Computed values

formula, space group, case, method, electron affinity [eV], experiment
diniobium pentoxide (Nb₂O₅), Pmmn, "(010) surface plane, 19.3 Å film", r2SCAN+D3(BJ), 4.46, Nb2O5 (phase not stated): electron affinity = 4.33 eV
aluminum orthotantalate (AlTaO₄), Pbcn, "(010) surface plane, 11.3 Å film", PBEsol, 3.80, -
chalcopyrite lithium indium ditelluride(110) slab, -, 4.6 Å film, PBE, 3.88, -
anatase-type ZrO2, I41/amd, "(001) surface, 8.1 Å film", PBE, 2.69, ZrO2 (phase not stated): electron affinity = 2.4 eV
Ge5SSe2Te2, Cm, "(010) surface, 8.0 Å film", LDA, 4.46, -
C2 Si1 Zr1(112̄0) slab, R3m, 9.9 Å film, HSE06@PBE, 2.48, -
Cu2 O3 Sr1(100) slab, Pmmn, 4.0 Å film, PBE, 4.45, -
ordered Mg₀.₂₅Zn₀.₇₅O(112̄0) slab, R3̄m, 7.6 Å film, r2SCAN, 4.41, -
In2 Sb4 Se6 Te3, -, nanosheet, r2SCAN, 5.13, -
PbFCl-type BaFCl(100) slab, -, 11.1 Å film, PBE, 1.21, -
Al1 N3 Sc2, -, "slab cut parallel to the (101̄0) plane, about 8 Å thick ({211} on the underlying cubic axes)", r2SCAN+rVV10, 3.03, -
aluminum(III) oxide (Al₂O₃), -, "slab cut parallel to the (0001) plane, about 9 Å thick, with Sc for the outermost Al", HSE06, 1.17, -
ordered CuIn₀.₅Ga₀.₅O₂(101̄0) slab, P3̄m1, 13.6 Å film, rSCAN, 4.51, -
Sr2MgB2S6, C2/m, "(100) surface, 4.8 Å film", PBE, 1.93, -
ordered Mg₀.₅Zn₀.₅O(112̄0) slab, R3̄m, 4.5 Å film, PBEsol, 4.02, -
barium tungsten oxide (BaWO₄), I4₁/amd, "(110) surface plane, 8.5 Å film", PBE, 2.40, -